Computed values

compound	space group	theory	result
TiO(OH)2·H2O	Cm	r2SCAN+rVV10	density 2.20 g/cm³; energy above competing phases 62 meV/atom; cohesive energy 4.63 eV/atom
cubic Na1 O6 Os2	Fm-3m, no. 225	DFT (r2SCAN)	largest atomic moment 0.53 μB; magnetisation 0.00 T; size of the spin polarisation at Fermi level 0.0 %; lead of parallel spins over the best other order -29 meV per magnetic atom